Simulation summary

DFT-LDA run on ordered Ba0.5Sr0.5S0.5Te0.5 (R3m) finished: elastic Debye temperature = 238.4 K
GGA-PBEsol run on RhCo3 (Imm2) finished: elastic Debye temperature = 503.4 K
MACE-MPA-0 (machine-learned potential) run on Ga2AlN2As (Imm2) (remark: doubtful: it relaxed to a cell whose proportions differ from the given one's by over 8%) finished: elastic Debye temperature = 397.9 K
r²SCAN run on ScGa (Pnma) finished: elastic Debye temperature = 416.0 K
SevenNet-l3i5 (machine-learned potential) run on Cu3SbS4 (Amm2), Ima2 ordering finished: elastic Debye temperature = 212.0 K
PET-OMAD-S+D3(BJ) (machine-learned potential) run on GaAl5P4As2 (Cm) finished: elastic Debye temperature = 422.0 K
GGA-PBEsol run on In5AlP3Sb3 (Amm2) finished: elastic Debye temperature = 217.4 K
r²SCAN run on CsHg2GaTe4 (I222), with the lattice vectors of CsHg2InTe4 finished: elastic Debye temperature = 100.4 K
HSE run on SrAsP2 (P-1) finished: elastic Debye temperature = 302.6 K
MACE-MPA-0+D3(BJ) (machine-learned potential) run on ordered AlSb0.6As0.4 (C2) finished: elastic Debye temperature = 294.2 K
SevenNet-l3i5 (machine-learned potential) run on AgKMnTe2 (I-4m2) finished: elastic Debye temperature = 113.7 K
r²SCAN run on Ba5Cd (C2/m) finished: elastic Debye temperature = 111.8 K
GGA-PBEsol run on Na2MnF6 (P-31m) finished: elastic Debye temperature = 391.1 K
r²SCAN run on RuW3Ni2Ag2Al8 (Fmmm), with the lattice vectors of RuW3Ni2Cu2Al8 finished: elastic Debye temperature = 422.6 K
GGA-PBEsol run on Cd2YPt (Cmcm) finished: elastic Debye temperature = 219.3 K
r²SCAN run on Na2Li2CaBi2 (R-3m) finished: elastic Debye temperature = 227.7 K
PET-OMat-S (machine-learned potential) run on Ga4Al2P3As3 (Pm) finished: elastic Debye temperature = 382.4 K
PET-MAD-S 1.6 (machine-learned potential) run on In3GaAl2PN5 (Cm) finished: elastic Debye temperature = 480.1 K
HSE run on BeCdHgS3 (Cm) finished: elastic Debye temperature = 270.3 K
EAM (force field) run on TaFe3 (Fm-3m) finished: elastic Debye temperature = 355.9 K
r²SCAN run on wolframite-type gallium niobate finished: elastic Debye temperature = 571.4 K
GGA-PBEsol run on Pd5Al (Pmmn) finished: elastic Debye temperature = 301.4 K
HSE run on B2PSb (I-42d) finished: elastic Debye temperature = 680.5 K
GGA-PBEsol run on Ca5Cd (C2/m) finished: elastic Debye temperature = 203.2 K
GGA-PBEsol run on Sr2CoAl (R3m), on the lattice of Sr2PdAl finished: elastic Debye temperature = 155.9 K
GGA-PBEsol run on titanium dioxide-II (Pbcn) finished: elastic Debye temperature = 694.0 K; vs experiment: TiO2 (rutile, P42/mnm): Debye temperature = 781 K (from elastic constants, averaged acoustic velocities)
PET-MAD-S 1.6 (machine-learned potential) run on ordered Ga0.8Al0.2Sb (Cm) finished: elastic Debye temperature = 247.6 K
r²SCAN run on Sr2CoH5 (I4mm) finished: elastic Debye temperature = 405.4 K
r²SCAN run on SrAuO2 (Cmmm) finished: elastic Debye temperature = 283.1 K
GGA-PBEsol run on Y6AsS4 (Cmcm), with the lattice vectors of Sc6AsS4 finished: elastic Debye temperature = 406.6 K
r²SCAN run on Fr4CdP2 (R-3m) finished: elastic Debye temperature = 93.91 K
r²SCAN run on HfNiSi2 (Cmcm) finished: elastic Debye temperature = 428.0 K